rSCAN predicts that ordered AlP₀.₆As₀.₄ (I4̄m2) (remark: doubtful) has an electron effective mass of 0.33 m₀.

PBEsol gives the Co-Zr-V compound Co₂ZrV₂ (I4/mmm) a c11 of 215.1 GPa, a c12 of 141.5 GPa, a c13 of 154.8 GPa, a c33 of 238.4 GPa, a c44 of 51.25 GPa and a ν (Hill average) of 0.381.

PBEsol gives zirconium tantalum carbide (ZrTaC₂) (P4/mmm) an E_f of -0.82 eV/atom.

PBEsol+D3(BJ) gives delafossite AgInO₂ (remark: doubtful: it includes the strain energy of another functional's geometry) an E_f of -1.07 eV/atom.

PBE gives indium gallium aluminum nitride (InGa₃Al₂N₆) (P4̄m2) (biaxial ε∥ = -1.5%, (001) plane) a static dielectric constant κ of 10.7.

PBEsol predicts that Ge₂Sb₂Te₅ (Cm) has a shortest Te nearest-neighbour distance of 2.741 Å and a longest Te–X distance (X = first-shell neighbor) of 3.212 Å.

LDA gives AlSc2N3 (Immm) (+1% uniaxial strain along [001]) a calculated direct band gap of 1.517 eV.

LDA (VWN) gives ZrSiTe (P4/nmm) (in the ZrSiSe lattice) a mean density of states in a window of roughly ±0.2 eV centred on EF of 0.274 states/eV per atom.

AM05 predicts that vanadium nitride (VN) (Fm3̄m) (in the NbN lattice) has a mean density of states in a window of roughly ±0.2 eV centred on EF of 1.221 states/eV per atom, a spin polarization near the Fermi level of 31.46 % and a largest single-site spin moment (m_max) of 0.506 μ_B.

PBE gives indium aluminum phosphide (In₄Al₃P₇) (R3m) a ρ_calc of 3.754 g/cc, an average nearest-neighbor distance ⟨dNN⟩ of 2.455 Å, a length of lattice vector a of 4.071 Å, a c-axis lattice parameter of 69.99 Å and a ⟨d⟩ from the Al site to its 4 NNs of 2.436 Å.

EAM (force field) gives the Ti-Mo-Cu compound Ti₃Mo₃Cu₇ (R3m) a c44 of 42.17 GPa, a ν (Hill average) of 0.323, a vL (polycrystal) of 5.229 km s⁻¹, a transverse sound velocity vt of the polycrystalline aggregate of 2.675 km s⁻¹ and a θD from the mean sound velocity of 369.4 K.

PW91 gives RhNiAl2 (P4/mmm) (+2.4% uniaxial strain along [001], other dimensions held) a mean density of states in a window of roughly ±0.2 eV centred on EF of 0.438 states/eV per atom, a ⟨vF⟩ of 4.621 10⁵ m/s, a strain energy of 5.197 meV/atom and a uniaxial normal stress (compression negative) of 5.152 GPa.

r2SCAN gives thorium molybdenum boride (ThMoB₄) (Cmmm) a θD from the mean sound velocity of 673.3 K.

optB88-vdW gives tantalum molybdenum sulfide (TaMoS₄) (C2/m) (remark: doubtful) a mean density of states in a window of roughly ±0.4 eV centred on EF of 0.425 states/eV per atom.

Stillinger-Weber (force field) gives Hg₄Zn₄S₅Se₃ (Cm) (remark: without LO-TO splitting) a highest-frequency Γ mode without LO–TO splitting of 428 cm^-1.

PBEsol predicts that PtNi₂GeSi₂ (Pmm2) (pressure: 4 GPa) has a length of lattice vector a of 3.186 Å, a b-axis length of 3.301 Å, a c-axis lattice parameter of 14.43 Å, a ρ_calc of 9.658 g/cc, an average nearest-neighbor distance ⟨dNN⟩ of 2.309 Å and a shortest Si nearest-neighbour distance of 2.235 Å.

PBE predicts that LiNbO3-type ZnGeO3 (R3c) (+1% biaxial strain in the (10-10) plane) has a calculated VBM–CBM gap of 1.16 eV.

PBE predicts that GaAlNAs (Pmm2) has a length of lattice vector a of 3.519 Å, a b-axis length of 3.678 Å, a c-axis lattice parameter of 5.125 Å, a ρ_calc of 4.647 g/cc, an average nearest-neighbor distance ⟨dNN⟩ of 2.115 Å and a shortest N nearest-neighbour distance of 1.974 Å.

GW (G0W0@PBE) gives ScGeBi₃Se₇ (P3m1) a calculated VBM–CBM gap of 0.96 eV.

Tersoff (force field) gives ordered Ge₀.₂₅Si₀.₇₅ (P3m1) (-1.6% [0001] uniaxial strain) a strain energy of 2.767 meV/atom and a uniaxial normal stress (compression negative) of -2.682 GPa.

PBEsol gives L10 NiFe (P4/mmm) a mean density of states in a window of roughly ±0.2 eV centred on EF of 0.643 states/eV per atom, a ⟨vF⟩ of 4.633 10⁵ m/s, a spin polarization near the Fermi level of -44.63 % and a largest single-site spin moment (m_max) of 2.662 μ_B. As measured, Fe0.5Ni0.5 (alloy, Fm-3m) has an ordered moment of 2.54 μB (single crystal, for Fe, 300 K, disordered, neutron scattering).

PET-MAD-S 1.6 (machine-learned potential) predicts that yttrium aluminum nitride (YAlN₂) (C2/m) has a bulk elastic modulus of 134 GPa.

PBE predicts that magnesium aluminum tantalum oxide (Mg₂AlTaO₆) (P4/mmm) (remark: doubtful) has a reciprocal of the direction-averaged inverse hole effective mass of 1.474 m₀.

HSE06@PBE gives wurtzite ZnSe (P6₃mc) (biaxial ε∥ = -1.5%, (0001) plane) a calculated direct band gap of 2.418 eV. Measurements on unstrained ZnSe (wurtzite, P63mc) find a band gap of 2.8 eV (300 K, direct).